Calculated properties

formula  symmetry  case  functional  result
Pd7Ag2  -  (10-11) film, about 11 Å thick ({311} on the underlying cubic axes), with Au for the outermost Ag  DFT-HSE06  DOS within ~0.2 eV of E_F 0.865 states/eV per atom
Ir2Si  Pnma, No. 62  (010)-oriented surface, 8.0 Å film  DFT-HSE06  DOS within ~0.2 eV of E_F 0.563 states/eV per atom
La2PdAl6  P-3m1, No. 164  -  DFT (LDA)  DOS within ~0.2 eV of E_F 0.600 states/eV per atom
ZrZn2Sb  I-4m2, No. 119  -  vdW-DF3-opt2  DOS within ~0.2 eV of E_F 0.391 states/eV per atom; mean Fermi speed 4.966 10⁵ m/s